Ba2CuZn (space group P63/mmc, #194), (0001) face / r²SCAN (remark: on (0001), N next to Ba, H to Ba and Zn) / E_ads(dissociated NH3, adjacent fragments, r2SCAN): -1.04 eV
YCoSn (space group Pnma, #62), (101) face / r²SCAN (remark: on (101), next to Co and Y) / E_ads(dissociated NH3, adjacent fragments, r2SCAN): -1.68 eV